amorphous SiO₂ with 4.1 OH/nm², bis(ethylcyclopentadienyl)ruthenium adsorbed on a full inhibitor layer of (dimethylamino)trimethylsilane (bound by SiMe3(NMe2) + H* → SiC3H9* + C2H7N; 2.8 per nm²), less one molecule per cell,, simulation cell cross-section 1.45 nm²
functional: r2SCAN+rVV10
remark: one patch of a glass that a learned potential made; the slab has a lower form
minimum Ru(molecule)–H(inhibitor) distance: 3.10 Å
precursor Ru height relative to the top of the undisturbed layer (highest heavy atom): 1.3 Å
Bader charge of the adsorbate: 0.01 e

bare (100) face of TiN, bis(cyclopentadienyl)ruthenium adsorbed on a full inhibitor layer of aniline (bound by aniline → C6H6N* + ½ H2; 4.5 per nm²), simulation cell cross-section 1.78 nm²
functional: r2SCAN+rVV10
remark: its electronic state is in doubt
minimum Ru(molecule)–H(inhibitor) distance: 3.14 Å
precursor Ru height relative to the top of the undisturbed layer (highest heavy atom): 3.5 Å
Bader charge of the adsorbate: 0.01 e

a-Si₃N₄ slab terminated by NH₂ (4.3 nm⁻²) and NH (4.3 nm⁻²), bis(ethylcyclopentadienyl)ruthenium adsorbed on a full inhibitor layer of butanoic acid (bound by nPrCOOH + NH2* → C4H7O2* + NH3; 4.3 per nm²), simulation cell cross-section 1.16 nm²
functional: r2SCAN+rVV10
remark: one patch of a glass that a learned potential made; the slab has a lower form
minimum Ru(molecule)–H(inhibitor) distance: 3.06 Å
precursor Ru height relative to the top of the undisturbed layer (highest heavy atom): 1.1 Å
Bader charge of the adsorbate: 0.02 e

Si(100)-(2×1), with one H on each dimer atom, bis(ethylcyclopentadienyl)ruthenium adsorbed on a full inhibitor layer of butylphosphonic acid (bound by BuPO3H2 + H* → PC4H10O3* + H2; 5.1 per nm²), 1.18 nm² cell
functional: r2SCAN+rVV10
minimum Ru(molecule)–H(inhibitor) distance: 3.18 Å
precursor Ru height relative to the top of the undisturbed layer (highest heavy atom): 3.1 Å

amorphous HfO₂ with 6.7 OH/nm², bis(ethylcyclopentadienyl)ruthenium adsorbed on a full inhibitor layer of butylphosphonic acid (bound by BuPO3H2 + OH* → PC4H10O3* + H2O; 3.3 per nm²), less one molecule per cell,, simulation cell cross-section 1.19 nm²
functional: r2SCAN+rVV10
remark: one patch of a glass that a learned potential made
minimum Ru(molecule)–H(inhibitor) distance: 2.57 Å
precursor Ru height relative to the top of the undisturbed layer (highest heavy atom): -1.7 Å
Bader charge of the adsorbate: 0.06 e